DFT results

At the PET-OMat-S (machine-learned potential) level, GaBSb<sub>2</sub> (R3m) shows an enthalpy of formation of 0.28 eV atom⁻¹. According to r2SCAN, BaS (Pm-3m) has a directional harmonic mean hole mass ⟨1/m<sub>h</sub>*⟩⁻¹ of 0.487 mₑ.